Computed values

Crystal	Space group	Case	Method	Surface energy [J/m2]
calcium hexaboride	Pm-3m	(110) face, 5.9 Å film	PBE	2.87